We ran LAK on r²SCAN geometries on an O vacancy (charge +1; the missing O was bonded to 2 Ga and 1 Zn; nearest metals Ga at 1.8 Å, Ga at 1.8 Å, Zn at 2.4 Å, Ga at 3.9 Å and In at 3.9 Å) in glassy InGaZnO$_{4}$ (remark: not checked against measurements; a learned potential made the glass; this form is never the stable one in HSE06) and found that its root-mean-square width of the entire electron spin resonance spectrum arising from indium, gallium and hydrogen hyperfine interactions is 40.2 mT, its RMS field spread σ$_{B}$ of the whole In, Ga and H EPR hyperfine pattern about its center of gravity (largest single-nucleus contribution excluded) is 22.8 mT and its participation ratio (PR) of the spin density as a fraction of a roughly 170-atom cell is 0.056.